First-principles data

Q: What does DD-r²SCANH with spin-orbit coupling give for GeS (Ama2, #40)?
A: The excess of the least direct gap over the band gap by DD-r2SCANH is 0.99 eV.

Task: estimate the DD-r²SCANH with spin-orbit coupling result for Ba<sub>3</sub>Sr<sub>6</sub>Mg<sub>6</sub>Cu<sub>6</sub>As<sub>4</sub>P<sub>8</sub> (C2/m, #12).
Answer: excess of the least direct gap over the band gap by DD-r2SCANH 0.61 eV

Task: estimate the DD-r²SCANH with spin-orbit coupling result for Sr<sub>3</sub>Nb<sub>6</sub>F<sub>20</sub> (P-3c1, #165).
Answer: excess of the least direct gap over the band gap by DD-r2SCANH 0.00 eV

Task: estimate the DD-r²SCANH with spin-orbit coupling result for GeSiO4 (P3121).
Answer: excess of the least direct gap over the band gap by DD-r2SCANH 0.12 eV

Q: What does DD-r²SCANH with spin-orbit coupling give for ZnAl<sub>2</sub>SiP<sub>4</sub> (I-42m, #121)?
A: The excess of the least direct gap over the band gap by DD-r2SCANH is 0.00 eV.

Q: What does DD-r²SCANH with spin-orbit coupling give for Rb5AuSe2 (I4/mcm)?
A: The excess of the least direct gap over the band gap by DD-r2SCANH is 0.00 eV.

Q: What does DD-r²SCANH with spin-orbit coupling give for SrGeTe2 (R-3m)?
A: The excess of the least direct gap over the band gap by DD-r2SCANH is 0.04 eV.

Task: estimate the DD-r²SCANH with spin-orbit coupling result for ordered Ge<sub>0.4</sub>Si<sub>0.6</sub> (P4<sub>1</sub>2<sub>1</sub>2, #92).
Answer: excess of the least direct gap over the band gap by DD-r2SCANH 0.46 eV

Q: What does DD-r²SCANH with spin-orbit coupling give for CsWO<sub>3</sub>F (P-1, #2)?
A: The excess of the least direct gap over the band gap by DD-r2SCANH is 0.02 eV.

Task: estimate the DD-r²SCANH with spin-orbit coupling result for CaBiMgTaO<sub>6</sub> (P2<sub>1</sub>, #4).
Answer: excess of the least direct gap over the band gap by DD-r2SCANH 0.04 eV

Q: What does DD-r²SCANH with spin-orbit coupling give for Na<sub>5</sub>CuP<sub>2</sub> (P6<sub>3</sub>/mmc, #194)?
A: The excess of the least direct gap over the band gap by DD-r2SCANH is 0.04 eV.

Q: What does DD-r²SCANH with spin-orbit coupling give for InS (P-6m2, #187)?
A: The excess of the least direct gap over the band gap by DD-r2SCANH is 0.00 eV.

Task: estimate the DD-r²SCANH with spin-orbit coupling result for CsGaS<sub>2</sub>-mC16.
Answer: excess of the least direct gap over the band gap by DD-r2SCANH 0.00 eV

Task: estimate the DD-r²SCANH with spin-orbit coupling result for CuBe<sub>2</sub>GaSe<sub>4</sub> (I-42m, #121).
Answer: excess of the least direct gap over the band gap by DD-r2SCANH 0.10 eV

Task: estimate the DD-r²SCANH with spin-orbit coupling result for ordered CuGaTe<sub>0.5</sub>S<sub>1.5</sub> (C2, #5).
Answer: excess of the least direct gap over the band gap by DD-r2SCANH 0.00 eV

Task: estimate the DD-r²SCANH with spin-orbit coupling result for CdBe<sub>3</sub>Te<sub>4</sub> (I-42m, #121).
Answer: excess of the least direct gap over the band gap by DD-r2SCANH 0.03 eV